ordered Pt3Si0.25Ge0.75 (space group Cm, monoclinic) | MS-PBEl | DOS near EF (about ±0.4 eV) 0.360 states/eV per atom
Pb3ZnSTe2Se (space group Pm, monoclinic) | DFT-LDA | reciprocal of the direction-averaged inverse hole effective mass 0.133 mₑ | ΔH_mix relative to Pb3ZnSTe3 (Amm2) and Pb3ZnSSe3 (Amm2) 11.95 meV atom⁻¹
La2IrGe3 (space group P6/mmm, hexagonal), Pd substitutional on Ir, 1 in 4 | DFT (PBEsol) | DOS near EF (about ±0.4 eV) 0.437 states/eV per atom
La4BiSbAsTe (space group P-1, triclinic) | PET-OMat-S (machine-learned potential) | shear sound speed (polycrystalline) 2.070 km s⁻¹ | Debye temperature (elastic) 212.0 K
ordered Rb0.5K0.5Cl (space group Fm-3m, cubic), (110) surface, 8.1 Å film | HSE06 hybrid DFT | average nearest-neighbor distance ⟨dNN⟩ 3.321 Å | z_max − z_min of the slab's atomic positions 5.577 Å | smallest interatomic separation 3.245 Å
Ta3B4 (space group Immm, orthorhombic), Ru substitutional on Ta (7-fold site), 1 in 15 | MACE-MPA-0 (machine-learned potential) | ΔE_sub 1.1 eV
ordered YP0.8Sb0.2 (space group R-3m, rhombohedral) | BEEF-vdW | DOS near EF (about ±0.4 eV) 0.166 states/eV per atom
LaFe2PN (space group Cmcm, orthorhombic), (100) surface, 7.5 Å film | r2SCAN+rVV10 | work function Φ 3.6 eV
Mg3BN3 (space group P4/mmm), (110) surface, 8.7 Å film | r2SCAN meta-GGA | E_surf 0.8 J m⁻²
Zr3MoRh2 (space group P4/mmm), neutral Mo-on-Zr antisite (8-fold site), 24-atom cell, from the pure elements | HSE06 hybrid DFT (remark: doubtful: it includes the strain energy of another functional's geometry) | ΔEf 3.3 eV
AlCl3, Zn substitutional on Al in a sheet, 1 in 8 | mBEEF | total spin magnetic moment of the cell 1 μ_B | largest single-site spin moment (m_max) 0.091 μ_B
CsH (space group P-6m2, hexagonal), Rb substitutional on Cs, 1 in 18 | HSE06 hybrid DFT | computed width of the largest electronic gap close to EF 3.550 eV | computed energy separation between the highest filled and lowest empty states 3.550 eV; vs observed: CsH (Fm-3m): band gap = 4.4 eV (at zero pressure)
Cr (space group Im-3m), Pb substituting for Cr, 1 in 32 | r2SCAN meta-GGA | cell length a 2.851 Å | average distance from the impurity site to the 8 nearest atoms 2.611 Å | relative change in volume per atom 3.327 %
NdCoAsO (space group P4/nmm, tetragonal) | PET-OMat-S (machine-learned potential) | cell volume per atom 17 Å3/atom
Al6Ge5 (space group R-3c, rhombohedral), Ni substitutional on Al, 1 in 24 | DFT (PBEsol) | computed energy separation between the highest filled and lowest empty states 0.000 eV
Mg4AlNbO8 (space group F-43m), neutral Al vacancy, 56-atom cell, from the pure elements | SCAN+rVV10 (remark: doubtful: it includes the strain energy of another functional's geometry) | ΔEf 13.4 eV
RuB (space group I41md, tetragonal), (110) surface, 6.0 Å film | r2SCAN meta-GGA | computed Eg 0.0 eV
ordered Hf0.4Zr0.4Ti0.2N (space group I4mm, tetragonal) | HSE06 hybrid DFT | computed Eg 0.0 eV
YbPb (space group P4/mmm), (110) surface, 10.0 Å film | DFT (PBEsol) (remark: doubtful) | DOS near EF (about ±0.2 eV) 1.193 states/eV per atom
BaV2O6 (space group C222), P substituting for O (site 1 of 5), 1 in 18 | HSE06 hybrid DFT (remark: doubtful: it includes the strain energy of another functional's geometry) | ΔE_sub 6.0 eV
Pb2SnS2Se (space group P1, triclinic), P substitutional on Se (next to 3 Pb and 3 Sn), 1 in 6 | r2SCAN+rVV10+SOC (remark: doubtful: it includes the strain energy of another functional's geometry) | ΔE_sub 1.3 eV
YScN2 (space group I41/amd, tetragonal) | r2SCAN-L | reciprocal of the direction-averaged inverse hole effective mass 0.390 mₑ
WMo2Se4Te2 (space group Cm), sheet, 2 layers | HSE06+D3(BJ) (remark: doubtful) | EA 4.5 eV
SrCaSnO4 (space group Cmcm, orthorhombic) | DFT (PBEsol) (remark: doubtful) | reciprocal of the direction-averaged inverse hole effective mass 1.274 mₑ